the study of a defect in HSE06 (on r²SCAN's structures) gives substitutional tin on the indium site in cesium indium fluoride CsInF4 (Cmcm, no. 63) a defect's acceptor level by HSE06, above the valence-band top of 5.52 eV, a defect's deepest level by HSE06, from the nearer band edge of 1.26 eV and a dopant donor level below the conduction-band bottom, by HSE06 of 1.26 eV.